First-principles data

I adatom on free-standing monolayer 2H-MoSe2 | HSE06 (remark: such sites, shapes and spins missed their lab check) | height of the I atom above the sheet's outer atomic plane (charge 0) 2.93 Å | Bader charge of the I atom (charge 0) -0.20 e | net spin moment (charge -1) 0.0 μB | distance from the I atom to its nearest neighbour, Se (charge -1) 3.49 Å | height of the I atom above the sheet's outer atomic plane (charge -1) 2.95 Å | Bader charge of the I atom (charge -1) -0.65 e